Q: What does r²SCAN+rVV10 give for the reaction O-H* + Ru(tmm)(CO)3 → O-Ru(CO)3(tmm·H)* (Ru(tmm)(CO)3 = tricarbonyl(trimethylenemethane)ruthenium) at a full inhibitor layer of benzoic acid (bound by PhCOOH + OH* → C7H5O2* + H2O; 3.4 per nm²), less one molecule per cell, on amorphous SiO2 with 4.1 OH/nm² (in-plane cell area 1.45 nm²) (remark: one patch of a glass that a learned potential made; the slab has a lower form)?
A: The reacting H···C separation at the transition state is 1.23 angstrom, the reacting Ru···O separation at the transition state is 3.09 angstrom, the reacting O···H separation at the transition state is 1.62 angstrom and the reacting Ru···C separation at the transition state is 2.44 angstrom.

Task: estimate the r²SCAN+rVV10 result for the reaction O-H* + Ru(tmm)(CO)3 → O-Ru(CO)3(tmm·H)* (Ru(tmm)(CO)3 = tricarbonyl(trimethylenemethane)ruthenium) at a full inhibitor layer of (dimethylamino)trimethylsilane (bound by SiMe3(NMe2) + H* → SiC3H9* + C2H7N; 2.8 per nm²), less one molecule per cell, on w-CoO(0001) with a bridging OH density of 5.7 × 10¹⁴ cm⁻² (Co native oxide model) (in-plane cell area 1.40 nm²).
Answer: reacting H···C separation at the transition state 1.38 angstrom, reacting Ru···O separation at the transition state 2.16 angstrom, reacting O···H separation at the transition state 1.20 angstrom and reacting Ru···C separation at the transition state 3.23 angstrom

Task: estimate the r²SCAN+rVV10 result for the reaction [C6H5N]H* + Al(iBu)3 → [C6H5N]Al(iBu)2* + isobutane (Al(iBu)3 = triisobutylaluminium) at a full inhibitor layer of aniline (bound by aniline → C6H6N* + ½ H2; 2.6 per nm²) on bare Mo(110) (1.54 nm² cell).
Answer: reacting H···C separation at the transition state 1.41 angstrom, reacting Al···N separation at the transition state 3.11 angstrom, reacting N···H separation at the transition state 1.38 angstrom and reacting Al···C separation at the transition state 2.21 angstrom

Task: estimate the r²SCAN+rVV10 result for the reaction [C2H4S2]H* + Ru(EtCp)2 → [C2H4S2]Ru(EtCp)* + EtCpH (Ru(EtCp)2 = bis(ethylcyclopentadienyl)ruthenium) at a full inhibitor layer of 1,2-ethanedithiol (bound by ethanedithiol → C2H5S2* + ½ H2; 6.1 per nm²), less one molecule per cell, on clean Cu(111) (in-plane cell area 1.48 nm²) (remark: an unconfirmed saddle; the reference layer relaxed to a lower form).
Answer: reacting H···C separation at the transition state 4.27 angstrom, reacting Ru···S separation at the transition state 2.62 angstrom, reacting S···H separation at the transition state 1.35 angstrom, shortest reacting Ru–C distance at the TS (of 5) 2.14 angstrom and largest of 5 reacting Ru–C interatomic distances at the saddle point 2.87 angstrom

Task: estimate the r²SCAN+rVV10 result for the reaction [C6H4FN]H* + Ru(EtCp)2 → [C6H4FN]Ru(EtCp)* + EtCpH (Ru(EtCp)2 = bis(ethylcyclopentadienyl)ruthenium) at a full inhibitor layer of FC6H4NH2 (bound by FC6H4NH2 → C6H5NF* + ½ H2; 2.5 per nm²), less one molecule per cell, on clean Ru(0001) (in-plane cell area 1.57 nm²).
Answer: reacting H···C separation at the transition state 1.25 angstrom, reacting Ru···N separation at the transition state 2.00 angstrom, reacting N···H separation at the transition state 1.47 angstrom, shortest reacting Ru–C distance at the TS (of 5) 2.18 angstrom and largest of 5 reacting Ru–C interatomic distances at the saddle point 3.19 angstrom

Task: estimate the r²SCAN+rVV10 result for the reaction [C6H5N]H* + Ru(EtCp)2 → [C6H5N]Ru(EtCp)* + EtCpH (Ru(EtCp)2 = bis(ethylcyclopentadienyl)ruthenium) at a full inhibitor layer of aniline (bound by aniline + OH* → C6H6N* + H2O; 3.8 per nm²), less one molecule per cell, on disordered RuO2/Ru(0001) with 3.8 OH nm⁻², a stand-in for ruthenium's native oxide (in-plane cell area 1.57 nm²) (remark: one patch of a glass that a learned potential made).
Answer: reacting H···C separation at the transition state 1.39 angstrom, reacting Ru···N separation at the transition state 2.16 angstrom, reacting N···H separation at the transition state 1.50 angstrom, shortest reacting Ru–C distance at the TS (of 5) 2.28 angstrom and largest of 5 reacting Ru–C interatomic distances at the saddle point 3.65 angstrom

Task: estimate the r²SCAN+rVV10 result for the reaction O-H* + Ru(tmm)(CO)3 → O-Ru(CO)3(tmm·H)* (Ru(tmm)(CO)3 = tricarbonyl(trimethylenemethane)ruthenium) at a full inhibitor layer of (dimethylamino)trimethylsilane (bound by SiMe3(NMe2) + H* → SiC3H9* + C2H7N; 3.4 per nm²), less one molecule per cell, on Si(100)-(2×1), with one OH and one H on each dimer, and every OH on the same side of the row (1.18 nm² cell).
Answer: reacting H···C separation at the transition state 1.20 angstrom, reacting Ru···O separation at the transition state 2.98 angstrom, reacting O···H separation at the transition state 1.72 angstrom and reacting Ru···C separation at the transition state 2.45 angstrom

Task: estimate the r²SCAN+rVV10 result for the reaction [C6H5N]H* + AlMe2(OiPr) → [C6H5N]AlMe(OiPr)* + CH4 (AlMe2(OiPr) = isopropoxodimethylaluminium) at a full inhibitor layer of aniline (bound by aniline → C6H6N* + ½ H2; 2.7 per nm²) on clean W(110) (in-plane cell area 1.48 nm²).
Answer: reacting H···C separation at the transition state 1.46 angstrom, reacting Al···N separation at the transition state 1.90 angstrom, reacting N···H separation at the transition state 1.36 angstrom and reacting Al···C separation at the transition state 2.17 angstrom

Q: What does r²SCAN+rVV10 give for the reaction O-H* + Ru(EtCp)2 → O-Ru(EtCp)* + EtCpH (Ru(EtCp)2 = bis(ethylcyclopentadienyl)ruthenium) at a full inhibitor layer of (dimethylamino)trimethylsilane (bound by SiMe3(NMe2) + H* → SiC3H9* + C2H7N; 3.3 per nm²), less one molecule per cell, on OH/H-terminated Si0.5Ge0.5(100) (Si-OH and Ge-H on every dimer, alternating from side to side along the row) (in-plane cell area 1.22 nm²) (remark: one random arrangement of the alloy)?
A: The reacting H···C separation at the transition state is 1.12 angstrom, the reacting Ru···O separation at the transition state is 2.84 angstrom, the reacting O···H separation at the transition state is 1.96 angstrom, the shortest reacting Ru–C distance at the TS (of 5) is 2.18 angstrom and the largest of 5 reacting Ru–C interatomic distances at the saddle point is 2.45 angstrom.